First-principles data

HfPdSi [P6̄2m]
functional: r2SCAN+rVV10+SOC
remark: doubtful: it includes the strain energy of another functional's geometry
formation energy: -0.95 eV per atom

Mo₄CoGaSe₅S₃ [Cm]
functional: GGA-PBEsol
volume: 18.6 Å³ per atom

Bi₈Se₃ [C2/m]
functional: rVV10
lattice constant a: 7.738 Å
lattice constant b: 4.455 Å
lattice constant c: 21.66 Å

AgCuAl4 [P3m1]
functional: EAM (force field)
remark: without LO-TO splitting
highest zone-center phonon: 297 cm⁻¹

ZrTa₂N [P4/nmm], (100) surface plane, 6.6 Å thick layer
functional: r²SCAN
work function: 3.65 eV

AgAuCl₄ (silver tetrachloroaurate) [C2/c], two-dimensional structure, number of layers: 1
functional: HISS+SOC
electron affinity: 5.31 eV

AgCuAl2S4 [I-42m], Ge substituting for Al, 1 in 8
functional: r²SCAN
calculated widest gap near the Fermi level: 0.536 eV
calculated gap between filled and empty levels: 0.000 eV

GeSe2 [I-42d], Zn substituting for Ge, 1 in 10
functional: r²SCAN
net spin moment of the cell: 1.926 μB
largest spin moment on one atom: 0.196 μB